Task: estimate the ωB97M-V//ωB97X-D3(BJ) result for the gas-phase dissociative electron attachment e⁻ + HfCl4(OMe2) → HfCl3(OMe2) + Cl⁻ (remark: not checked against measurements).
Answer: thermochemical threshold Eth(0 K) 1.54 eV

Task: estimate the CCSD(T)//ωB97X-D3(BJ) result for the gas-phase dissociative electron attachment e⁻ + OSiMe3 → SiMe3 + O⁻ (parent molecule: trimethylsiloxyl radical) (remark: not checked against measurements).
Answer: thermochemical threshold Eth(0 K) 3.51 eV

Task: estimate the ωB97M-V//ωB97X-D3(BJ) result for the gas-phase dissociative ionization e⁻ + SiF2(NMe2) → SiF(NMe2)⁺ + F + 2 e⁻ (remark: not checked against measurements).
Answer: thermochemical threshold Eth(0 K) 13.27 eV

Task: estimate the ωB97M-V//ωB97X-D3(BJ) result for e + RuCl(CO) → Cl + Ru(CO)+ + 2e (dissociative ionization, gas phase) (remark: not checked against measurements; a ground state's spin is unsure).
Answer: thermochemical threshold Eth(0 K) 10.97 eV

Q: What does ωB97M-V//ωB97X-D3(BJ) give for the gas-phase dissociative ionization e⁻ + TaCl3(OtBu) → TaCl2(OtBu)⁺ + Cl + 2 e⁻ (remark: not checked against measurements)?
A: The thermochemical threshold Eth(0 K) is 10.98 eV.

Task: estimate the CCSD(T)//ωB97X-D3(BJ) result for electron-impact ion-pair formation from gas-phase H2CS giving HCS⁺ and H⁻ (remark: not checked against measurements).
Answer: thermochemical threshold Eth(0 K) 10.75 eV

Task: estimate the r2SCAN-D4//ωB97X-D3(BJ) result for electron-impact ion-pair formation from gas-phase NbH3 giving rearranged NbH2⁺ and H⁻ (remark: not checked against measurements; a structure keeps a stray imaginary mode).
Answer: thermochemical threshold Eth(0 K) 9.17 eV

Task: estimate the ωB97M-V//ωB97X-D3(BJ) result for the gas-phase dissociative ionization e⁻ + Rh(CO)3(NO) → Rh(CO)2(NO) + CO⁺ + 2 e⁻ (remark: not checked against measurements).
Answer: thermochemical threshold Eth(0 K) 15.02 eV

Task: estimate the PBE0-D3(BJ)//ωB97X-D3(BJ) result for the gas-phase dissociative electron attachment e⁻ + GaH2(OSiMe3) → GaH(OSiMe3) + H⁻ (remark: not checked against measurements).
Answer: thermochemical threshold Eth(0 K) 2.60 eV

Task: estimate the ωB97M-V//ωB97X-D3(BJ) result for the gas-phase dissociative ionization e⁻ + Cu(OH)(dmap) → Cu(dmap) + OH⁺ + 2 e⁻ (dmap: 1-dimethylamino-2-propoxo) (remark: not checked against measurements).
Answer: thermochemical threshold Eth(0 K) 16.26 eV

Q: What does r2SCAN-D4//ωB97X-D3(BJ) give for the dissociative (e,2e) reaction of gas-phase CoCl2(PH3) leading to neutral CoCl(PH3) and the Cl⁺ ion (remark: not checked against measurements)?
A: The thermochemical threshold Eth(0 K) is 16.42 eV.

Task: estimate the r2SCAN-D4//ωB97X-D3(BJ) result for e + AlO(OH) → O + Al(OH)+ + 2e (dissociative ionization, gas phase) (remark: not checked against measurements).
Answer: thermochemical threshold Eth(0 K) 13.25 eV